* SiO₂ (amorphous, surface OH: 4.1 nm⁻²), band of the bend of OH bonded to Si (mixed with the Si-O stretch of OH bonded to Si; the 3rd highest in wavenumber of 3 such; 2 modes per cell) at the reacting site before the step O-H* + SiH3(NiPr2) → O-SiH3* + HNiPr2, cell area 1.5 nm²: DFT (PBEsol) (remark: not checked against measurements; one small patch, and a learned potential made the glass; less sure, as it couples to atoms that were held) IR intensity per cell from the dynamic dipole normal to the surface 92 km/mol
* H_i in amorphous InGaZnO₄ with a low mass density of 4.75 g/cm³, 168-atom cell, configuration 5, Fermi energy at the conduction band edge, ½H₂ reference: HSE06 (relaxed in HSE06) (remark: a learned potential made the glass; not checked against measurements) formation energy at the most stable site in charge state +1 -0.81 eV, formation energy at the most stable site in charge state -1 (hydride only at charge -1) -0.01 eV, ΔEf of OH adjacent to two trapped electrons at its lowest-energy site (q = -1) -0.26 eV
* amorphous HfO₂ with 6.7 OH per 100 Å² of surface, reaction [C2H5O]* + HfCl4 → Cl* + [C2H5O]HfCl3 at a full inhibitor layer of ethanol (bound by EtOH + OH* → C2H5O* + H2O; 5.9 per nm²), less one molecule per cell,, 1.19 nm² supercell: r2SCAN+rVV10 (remark: not checked against measurements; one patch of a glass that a learned potential made; the separated products may be too high) overall energy change of reaction from isolated reactants to isolated products -0.43 eV
* CH₂CH₂OH/Mo(110): RPBE//rev-vdW-DF2 (remark: the same calculation in rev-vdW-DF2 missed its lab check) ΔE_form with CH₄, H₂O and H₂ gases as the energy reference 2.19 eV
* RuOF2 adsorbed on Ru(0001): r2SCAN+rVV10//rev-vdW-DF2 (remark: the same calculation in rev-vdW-DF2 missed its lab check on binding energies; may be bound too weakly, as this method favours another spin; some starts fell apart, so it may be short-lived) ΔG of adsorption at 200 °C and a pressure of 10 Pa, harmonic adsorbate model -3.26 eV, ΔG of adsorption at 300 °C and a pressure of 10 Pa, harmonic adsorbate model -2.98 eV, ΔG of adsorption at 400 °C and a pressure of 10 Pa, harmonic adsorbate model -2.70 eV